DFT results

Crystal  Symmetry  System  Method  Remark  Result
Al  Fm-3m  impurity-diffusion jump of one germanium atom into a neighboring aluminum vacancy, jump distance 2.83 Å, fractional displacement (0, 0.5, 0.5)  LAK + a wind-force scattering model  the same calculation in r2SCAN missed its lab check  K (= Z*w·ρ, j ∥ jump direction, negative along the electron flow) -283 μΩ cm
Ca4Zr3O10  P21/c  -  r2SCAN+rVV10 with PBEsol's Born charges and ε∞  the Ruddlesden-Popper cell can't hold tilts that may lower it  εs (at 0 K) 25.1
substitutional P on the S site in a freestanding puckered SnS monolayer  -  -  r2SCAN+rVV10+SOC  such values missed their lab check  (+/0) thermodynamic transition level above the valence band edge 0.24 eV; (+/0) thermodynamic transition level below the conduction band edge 1.55 eV; (+1/0) transition level referenced to vacuum -4.72 eV; (0/−) thermodynamic transition level above the valence band edge 0.53 eV; (0/−) thermodynamic transition level below the conduction band edge 1.26 eV; (0/-1) transition level referenced to vacuum -4.44 eV
SrRu2Ge2  I4/mmm  at the r2SCAN equilibrium geometry  r2SCAN+SOC + Boltzmann transport with a constant relaxation time  the same calculation in r2SCAN missed its lab check on Hall coefficients for a constant mean free path; the mean Hall coefficient's sign depends on the scattering that is assumed  initial slope dρ_H/dB of the ordinary Hall resistivity for B ∥ a at 295 K (negative if electron-like) -5.57 ×10⁻¹⁰ m³/C; ordinary part of the weak-field Hall coefficient at 295 K for H//c (RH < 0 if electron-like) 10.4 ×10⁻¹⁰ m³/C; ordinary ⟨RH⟩ (295 K, B → 0, orientation average) -0.247 ×10⁻¹⁰ m³/C
one N atom replacing one O atom in a-InGaZnO4 at a reduced density of 4.75 g/cm³  -  O site with bonds to Ga (1.83, 1.85 Å) and Zn (1.90 Å) before defect formation, εF at the CBM, μ = ½E(N2) and ½E(O2)  r²SCAN  a learned potential made the glass; not checked against measurements, and a related check on crystals missed; one site in one model; in a larger cell the conduction band may take its electrons  E^f (q = -1) 4.55 eV
aqueous-phase ligand substitution [Cu(H2O)6]²⁺ + C2H4NO2⁻ → [Cu(C2H4NO2)(H2O)3]⁺ + 3 H2O  -  ligand, in any protonation state: acetohydroxamate  ωB97M-V/SMD//B3LYP-D4 with no outer waters  this method missed its lab check; the method's mean absolute error on like measurements is 8.1 log units  decadic logarithm of the complexation constant at 25 °C 22.2; standard free energy of reaction (ΔG°_r, 25 °C) -126.5 kJ/mol
Ru(0001)-p(2×2)-O (θ = 1/4, hcp sites)  -  C atom (in C8H10O2Ru; bonded to 3 C and Ru; one of 2 alike) of the adsorbed product of the step Ru(dmbd)(CO)3 → Ru(dmbd)(CO)2* + CO* (dmbd = 2,3-dimethylbutadiene), coverage = 0.99/nm2  RPBE ΔSCF on r2SCAN+rVV10 geometries  its lab check passed, but had no case like this; the product may have lower forms  C 1s BE (vs. EF, one-point calibration to experiment) 284.48 eV
amorphous oxide with a metal composition of In:Ga:Zn = 1:3:2  -  12 In atoms, defect-free, melt-quenched sample 4  r²SCAN  not checked against measurements; a learned potential made the glass  SD over atoms of the In 1s chemical shift (initial state) 0.29 eV; minimum initial-state In 1s binding energy shift relative to the mean -0.41 eV; maximum initial-state In 1s binding-energy shift relative to the mean over these atoms 0.63 eV
aqueous conversion of [Cu(C2H3N)(H2O)3]⁺ (distorted tetrahedral, singlet, ligand bound by 1 N) to [Cu(C2H3N)(H2O)]⁺ (linear, singlet, ligand bound by 1 N)  -  balanced by liquid water; ligand, in any protonation state: acetonitrile  LC-ωPBE-D3(BJ)/SMD//B3LYP-D4 with no outer waters  not checked against measurements  change in standard Gibbs free energy at 25 °C -5.7 kJ/mol
hydrolytic Si–N scission mediated by aqueous NH3 in a Si(NH2)2(OH)-NHSiH3 cluster representing silicon nitride  -  3 extra explicit H2O, [etchant] = 1 M, associative pathway  ωB97M-V/SMD//B3LYP-D4  this method missed its lab check  Eel(INT3, adduct) − Eel(separated reactants) -36.0 kJ/mol; electronic energy of TS4 (H transfer) relative to the separated reactants -35.4 kJ/mol; electronic energy change from the separate reactants to the fourth intermediate (adduct) -50.7 kJ/mol; electronic energy of the 5th TS (Si-N bond breaks) minus the sum of the electronic energies of the isolated reactants -44.7 kJ/mol; electronic energy of the product complex relative to the isolated reactants -101.0 kJ/mol
C36 NbZn2  -  at the r2SCAN equilibrium geometry  HSE06  -  ρλ along the a axis at constant λ 29.9 ×10⁻¹⁶ Ω m²; ρ₀λ product along c (constant mean free path approximation) 27.9 ×10⁻¹⁶ Ω m²; resistivity × mean free path (constant MFP, based on direction-averaged conductivity) 29.2 ×10⁻¹⁶ Ω m²
cyclo[CCH2CH2CHCCH2CH2CH]_ads → cyclo[CCH2CH2CHCCHCH2CH]_ads + H_ads at the iridium (111) surface  -  -  harmonic transition-state theory on rev-vdW-DF2  this method missed its lab check on barriers  log10 k_fwd (s⁻¹) at 200 °C 10.5; log10 k_fwd (s⁻¹) at 300 °C 11.0; log10 k_fwd (s⁻¹) at 400 °C 11.3; common logarithm of the rate constant of the back reaction in s⁻¹ per site, at 300 °C and unit coverages 6.6
amorphous SiO2 surface at a coverage of 4.1 OH per nm²  -  surface O atom (bonded to Si, and to Hf of the adsorbate; 0.1 Å below the adsorbate-free surface's top heavy atom) beside the adsorbed product of the step O-H* + O-Hf(OMe)3* → (O)2Hf(OMe)2* + MeOH (earlier: Hf(OMe)4 monomer binds at O-H and loses OMe as MeOH), coverage = 0.69/nm2  r2SCAN+rVV10  one small patch, and a learned potential made the glass; the surface is metastable, as it has a lower form; the product may have lower forms  O-Si bond distance 1.59 Å; O(surface)-Hf(adsorbate) bond distance 1.97 Å
amorphous indium zinc oxide with an atomic In:Zn ratio of 1:1  -  metal with a share of the trapped electrons at interstitial H (charge -1; with two electrons trapped on metals)  HSE06 ΔSCF on r2SCAN geometries  not checked against measurements; a learned potential made the glass; most sites may ionize in a larger cell; some sites aren't minima in HSE06; most sites include a lasting rearrangement of the glass; most sites are probably less stable than at charge +1  site-to-site variation (1σ) in the In 3d core-level shift across the 21 sites where the atom in question is In 0.27 eV
amorphous oxide with a metal composition of In:Ga:Zn = 2:3:1  -  In atom (bonded to 6 O; 3.22 Å from the defect) at an O vacancy holding two H (charge 0; as two H on metals; the missing O was bonded to 1 In and 2 Ga; nearest metals Ga at 1.8 Å, In at 2.1 Å, Ga at 2.5 Å, Zn at 3.3 Å and Ga at 3.4 Å)  r²SCAN  such values missed their lab check, which had only other elements; a learned potential made the glass  ¹¹⁵In NQCC (C_Q) -217 MHz; quadrupolar asymmetry 0.13
amorphous In-Zn oxide (In:Zn = 1:3)  -  Zn atom (bonded to 4 O; to 5 O without the defect; 3.42 Å from the defect) at an O vacancy (charge 0; the missing O was bonded to 2 In and 2 Zn; nearest metals In at 1.4 Å, Zn at 2.1 Å, In at 2.7 Å, Zn at 3.2 Å and Zn at 3.3 Å)  LAK on r2SCAN geometries  such values missed their lab check; a learned potential made the glass; includes a lasting rearrangement of the glass  C_Q(⁶⁷Zn) -15.0 MHz
one strontium atom on an unsupported 1H-MoS2 monolayer with a pair of sulfur vacancies stacked directly above one another in the two faces  -  adsorbed state, 79-atom supercell of the sheet  r2SCAN+rVV10  -  highest occupied level relative to vacuum on the atom side -4.49 eV; energy of the lowest unoccupied state referenced to the atom-side vacuum level -3.74 eV
GaAs  F-43m  Ga-site Be at the (111) ISF, charge state -1  PBEsol on rescaled r2SCAN geometries (VASP)  not checked against measurements; uncertain by about 0.005 eV from the potential step across the fault  dopant segregation energy at the site closest to the fault plane, taken from the side of the polar fault with the lower dopant energy, negative values meaning segregation is favored 0.041 eV; minimum segregation energy over sites near the planar fault, for the side of the polar fault on which the defect has the lower energy, negative if bound to the fault 0.014 eV
clean (0001) face of Al2O3 in the alpha phase  -  intact adsorbed benzotriazole, coverage = 0.73/nm2  r2SCAN on r2SCAN+rVV10 geometries  -  ΔE_vac (adsorbate-covered minus adsorbate-free surface) -0.38 eV
splitting of chemisorbed CH3CCHCCH3 into adsorbed CH3CCHCCH2 and a hydrogen adatom on Al-terminated RuAl(100)  -  -  rev-vdW-DF2  not checked against measurements  energy of reaction with all species adsorbed separately 0.37 eV
MgO  Fm-3m  vacancy of Mg next to a vacancy of O, charge +1, spin 1/2, about C4v symmetry, nucleus: Mg with 6 O at 2.00 to 2.24 Å, 2.24 Å from the atom with the most spin  DD-PBE0 on HSE06 geometries  -  magnesium-25 quadrupole coupling constant eQV_zz/h 6.89 MHz; local spin population from Voronoi analysis 0.010 electrons
hexagonal GaN  -  Co interstitial defect, charge +2, spin 3/2, about C3v symmetry, nucleus: N with 4 Ga at 2.00 to 2.09 Å and 1 Co at 2.04 Å, 2.04 Å from the atom with the most spin, mean of 3 alike  DD-PBE0 on HSE06 geometries  -  ¹⁴N Fermi contact hyperfine constant 6.48 MHz; nitrogen-14 anisotropic hyperfine parameter (A∥ − a)/2 0.98 MHz; local spin population from Voronoi analysis 0.086 electrons
two-atom system of uncharged As and Br in free space  -  lowest potential curve found, separated-atom asymptote set to zero  scalar-relativistic Hartree-Fock  not checked against measurements  pair potential V(r) at r = 0.6 Å 1057.1 eV; pair potential V(r) at r = 0.7 Å 585.7 eV; pair potential V(r) at r = 0.8 Å 342.3 eV; pair potential V(r) at r = 0.9 Å 212.5 eV; pair potential V(r) at r = 1 Å 137.8 eV; pair potential V(r) at r = 1.1 Å 91.47 eV
the gas-phase protolysis NbF5 + N2H4 → Nb(NH2NH)F4 + HF  -  -  CCSD(T)//ωB97X-D3(BJ)  the same calculation in ωB97M-V missed its lab check on transition metals' reaction enthalpies  ΔrH(298 K) 9.0 kJ/mol